DFT results

| crystal | symmetry | theory | remark | magnetic moment [μB per atom] |
|---|---|---|---|---|
| monoclinic (H3O)AsO3 | P2_1, #4 | r²SCAN | - | 0.00 |
| KCu3Se3 | Fmmm | r2SCAN+rVV10 | - | 0.00 |
| monoclinic Fe2O3·5H2O | C2, #5 | r2SCAN+rVV10 | - | 0.00 |
| monoclinic Sr2FeTaO6 | P2_1/c, #14 | r²SCAN | - | 0.00 |
| tetragonal ScCoC2 | P4/nmm, #129 | r²SCAN | - | 0.00 |
| orthorhombic Mn2Fe3CoB2 | Amm2, #38 | r²SCAN | - | 1.76 |
| tetragonal BiOI | I4/mmm, #139 | r2SCAN+rVV10 | - | 0.00 |
| tetragonal Mg7Fe3O10 | P4/mmm, #123 | r2SCAN+U | - | 0.00 |
| rhombohedral KNi2O3 | R-3m, #166 | r2SCAN+rVV10 | the magnetic order is undecided | 0.00 |
| tetragonal RbCd4P3 | P4/mmm, #123 | r2SCAN+rVV10 | - | 0.00 |
| trigonal NaScF4 | P3, #143 | r²SCAN | - | 0.00 |
| monoclinic NaRu(PO4)2 | C2/m, #12 | r²SCAN | - | 0.00 |
| tetragonal RbAuS2 | P4/mbm, #127 | r²SCAN | - | 0.00 |
| orthorhombic ordered BeBr0.5Cl1.5 | Pmn2_1, #31 | HSE | - | 0.00 |
| orthorhombic Li2Ni3TiO6 | Fmmm, #69 | r2SCAN+U | - | 0.00 |
| rhombohedral SrRh2Ge | R-3m, #166 | r²SCAN | - | 0.00 |
| KCl3 | P4/nmm | r²SCAN | - | 0.00 |
| cubic CsNiCrBr6 | F-43m, #216 | GGA-PBE | - | 0.56 |
| orthorhombic AuTe2I | Pmma, #51 | r2SCAN+D3 | - | 0.00 |
| triclinic LiScTiO4 | P1, #1 | r2SCANh | - | 0.00 |
| monoclinic Er2Mo2C3 | C2/m, #12 | r²SCAN | 4f moments left out | 0.00 |
| trigonal Ta4Mo5 | P-3m1, #164 | r²SCAN | - | 0.00 |
| orthorhombic PbO | Pbcm, #57 | GGA-PBE | - | 0.00 |
| cubic SiF4 | I-43m, #217 | PBE+D3 | - | 0.00 |